DFT results

At the r2SCAN+SOC level, orthorhombic VGa [Cmcm] (-0.75% (001) biaxial strain) shows a near-Fermi-level density of states (DOS, window half-width ≈ 0.2 eV) of 0.457 states/eV per atom, an average Fermi velocity of 2.986 10⁵ m/s, an E(ε) − E(0) of 1.085 meV per atom and a mean in-plane stress (negative in compression) of -1.758 GPa.
At the DFT-PBEsol level, trigonal InGa3PSb3 [P3m1] (uniaxial [1-100] strain of -2%) shows a near-Fermi-level density of states (DOS, window half-width ≈ 0.2 eV) of 0.089 states/eV per atom, an E(ε) − E(0) of 2.403 meV per atom and a stress along the uniaxial loading direction (positive for tension) of -1.409 GPa.
At the DFT-PBEsol level, rhombohedral BaPdAgGa [R3m] shows a near-Fermi-level density of states (DOS, window half-width ≈ 0.2 eV) of 0.574 states/eV per atom, an average Fermi velocity of 5.394 10⁵ m/s, a shear modulus (VRH average) of 20.14 GPa, a VRH-averaged elastic modulus E of 53.74 GPa, a stiffness matrix element C11 of 101.7 GPa and a stiffness matrix element C12 of 51.12 GPa.
At the DFT-PBEsol level, LaCuSi [P63/mmc] shows a near-Fermi-level density of states (DOS, window half-width ≈ 0.2 eV) of 0.546 states/eV per atom.
At the DFT-HSE06 level, tetragonal ScW [P4/nmm] shows a near-Fermi-level density of states (DOS, window half-width ≈ 0.2 eV) of 0.598 states/eV per atom and an average Fermi velocity of 3.775 10⁵ m/s.
At the DFT-HSE06 level, orthorhombic ScZnGaGe [Pmmm] shows a near-Fermi-level density of states (DOS, window half-width ≈ 0.2 eV) of 0.340 states/eV per atom and an average Fermi velocity of 7.172 10⁵ m/s.
According to DFT-HSE06, cubic TiTa2Mo [Fm-3m] has a near-Fermi-level density of states (DOS, window half-width ≈ 0.2 eV) of 1.206 states/eV per atom and an average Fermi velocity of 5.186 10⁵ m/s.
According to WC, Be5Hf [P6/mmm] has a near-Fermi-level density of states (DOS, window half-width ≈ 0.2 eV) of 0.249 states/eV per atom.